Computed values

Within MACE-MPA-0 (machine-learned potential), Ge2ZrTiO6 (Pmm2) (remark: doubtful: it relaxed to a cell whose proportions differ from the given one's by over 8%; without LO-TO splitting) is found to have a highest phonon wavenumber at q = 0 (without LO–TO splitting) of 815 1/cm.